DFT results

At the GGA-PBEsol level, the band of the Si-O stretch of OH bonded to Si (mixed with the motion of the slab's own bonds; bend of OH bonded to Si; the higher in wavenumber of 2 such; 8 modes per cell) at the reacting site before the step O-MoOCl3* + H → O-MoOCl2* + HCl (earlier: MoOCl4 binds at O-H and loses Cl as HCl) on Q³ α-cristobalite SiO2(101) surface (4.9 SiOH nm⁻²) (lateral cell size 1.6 nm²) (remark: not checked against measurements; rough, from few k-points) shows an infrared band strength per cell, summed over the two in-plane axes of 690 km/mol.
At the GGA-PBEsol level, the band of the wag of GeH2 bonded to Ge (mixed with the rock of GeH2 bonded to Ge; the lower in wavenumber of 2 such; one mode per cell) at the reacting site after the step Ge2H6(g) → Ge2H5* + H* (at the two atoms of one dimer (bare Ge and bare Ge)) on clean Si(001)-2×1 (2.4 nm² cell) (remark: not checked against measurements; the product may have lower forms; rough, from few k-points) shows an infrared band strength per cell, summed over the two in-plane axes of 190 km/mol.
According to r2SCAN+rVV10, the band of the Ru-C stretch of CH bonded to two C, Pt and Ru (mixed with the skeletal bend at CH bonded to two C, Pt and Ru; 2 modes per cell) at the reacting site after the step Pt(MeCp)Me3 → C9H15Pt* + H* (Pt(MeCp)Me3 dissociates at a C-H bond of the ring's methyl) on pristine Ru(0001) (lateral cell size 1.0 nm²) (remark: not checked against measurements; the product may have lower forms) has a surface-normal component of the infrared intensity per cell of 20 km/mol.
According to rev-vdW-DF2, the band of the rock of CH3 bonded to C (mixed with the rock of CH3 bonded to N; the higher in wavenumber of 2 such; one mode per cell) at the reacting site after the step N-H* + Hf(NEtMe)4 → N-Hf(NEtMe)3* + HNEtMe on β-Si3N4(0001) with 6.0 NH2 and 6.0 NH per nm² (1.5 nm² cell) (remark: not checked against measurements; the product may have lower forms) has a surface-normal component of the infrared intensity per cell of 0.0 km/mol.
At the rev-vdW-DF2 level, the band of the wag of SiH2 bonded to N and O (one mode per cell) at the reacting site before the step O-SiH2(NHtBu)* + H2O → O-SiH2(OH)* + tBuNH2 (earlier: SiH2(NHtBu)2 binds at O-H and loses NHtBu as tBuNH2) on amorphous InGaZnO4 with 6.9 OH/nm² (lateral cell size 1.2 nm²) (remark: not checked against measurements; one small patch, and a learned potential made the glass) shows a surface-normal component of the infrared intensity per cell of 1.4 km/mol.
According to r2SCAN+rVV10, the band of the O-H stretch of hydrogen-bonded OH bonded to two Hf (one mode per cell) at the reacting site after the step OH* + MeSO3H → O3SMe* + H2O on hydroxylated monoclinic HfO2(-111), with 2.3 terminal OH and 2.3 bridging OH per nm² (1.3 nm² cell) (remark: not checked against measurements; the product may have lower forms) has a surface-normal component of the infrared intensity per cell of 74 km/mol.
According to GGA-PBEsol, the band of the symmetric Mo-O stretch of O bonded to Mo and Rh (one mode per cell) at the reacting site before the step MoO2Cl* → MoO2* + Cl* (earlier: MoO2Cl2 dissociates at its bond to Cl) on pristine Rh(111) (lateral cell size 1.0 nm²) (remark: not checked against measurements) has a surface-normal component of the infrared intensity per cell of 0.9 km/mol.
According to rev-vdW-DF2, the band of the rock of CH3 bonded to N (mixed with the antisymmetric deformation of CH3 bonded to N; the highest in wavenumber of 3 such; 3 modes per cell) at the reacting site after the step Ge-H* + Hf(NMe2)4 → Ge-Hf(NMe2)3* + HNMe2 on H–Ge(100)(2×1) with one Ge–H bond per dimer atom (lateral cell size 1.3 nm²) (remark: not checked against measurements; the product may have lower forms) has a surface-normal component of the infrared intensity per cell of 13 km/mol.
At the rev-vdW-DF2 level, the band of the umbrella of CH3 bonded to Si (3 modes per cell) at the reacting site after the step SiMe3(NMe2) → SiMe3* + NMe2* on Mo(110), with half a layer of O in threefold hollows (2×1) (1.1 nm² cell) (remark: not checked against measurements; the product may have lower forms) shows a surface-normal component of the infrared intensity per cell of 11 km/mol.